| crystal | space group | theory | density of states within about 0.2 eV of the Fermi level [states/eV per atom] | mean Fermi velocity [10⁵ m/s] |
|---|---|---|---|---|
| ZnAl3 | Cmmm | SCAN+rVV10 | 0.312 | 12.55 |